Computed values

With PET-OMat-S (machine-learned potential), we obtain for Zr6Mo2TiN3 [C2/m] a bulk modulus of 137 GPa.
With PBEsol, we obtain for SnAg2BeS4 [I-4] a volume of 20.6 Å³/atom.
With HSE06, we obtain for GaAlB2P4 [Amm2] (on the lattice of GaAlB2As4) a calculated band gap of 1.76 eV.
Calculations on Sc5Al2N7 [R-3m] with r²SCAN yield an electron effective mass of 0.33 m_e.
With LDA, we obtain for D019 SnTi3 [P6_3/mmc] a calculated band gap of 0.00 eV.
Calculations on Cd2CaCs2S4 [C2/m] with WC yield a formation energy of -1.34 eV/atom.
With PET-MAD-S 1.6+D3(BJ) (machine-learned potential), we obtain for K2CsI3 [P-3m1] a shear modulus (Hill average) of 6.37 GPa, a Young's modulus (Hill average) of 16.24 GPa, an elastic constant C11 of 19.35 GPa, an elastic constant C12 of 5.53 GPa, an elastic constant C13 of 10.17 GPa and an elastic constant C33 of 18.41 GPa.
Calculations on pyrite-type tin(IV) oxide ([110], [001] shear strain component = +1.5%) with r²SCAN (remark: without LO-TO splitting) yield a highest zone-center phonon of 657 cm-1. In the lab, unstrained SnO2 (rutile, P42/mnm) shows a highest zone-centre phonon of 776 cm⁻¹ (B2g Raman).